Q: What does PBEsol on HSE06 geometries give for a defect pair of a Fe substitutional on Ga and a N vacancy defect in wurtzite gallium nitride (charge +2, spin 2, about Cs symmetry, nucleus: Ga with 4 N at 1.93 to 1.96 Å, 3.21 Å from the atom with the most spin, mean of 2 alike) (remark: the isotropic part lacks core polarization)?
A: The A_iso(⁶⁹Ga) is 18.8 MHz and the axial hyperfine coupling constant b of ⁶⁹Ga (with A∥ = a + 2b) is 1.73 MHz.

Q: What does PBEsol on HSE06 geometries give for a Cr substitutional on Ga in monoclinic gallium oxide (charge 0, spin 3/2, on the Ga site with 6 O at a mean 2.00 Å, about Cs symmetry, nucleus: Ga with 4 O at 1.83 to 1.87 Å, 3.41 Å from the atom with the most spin, mean of 2 alike) (remark: the isotropic part lacks core polarization)?
A: The A_iso(⁶⁹Ga) is 9.79 MHz and the axial hyperfine coupling constant b of ⁶⁹Ga (with A∥ = a + 2b) is 0.67 MHz.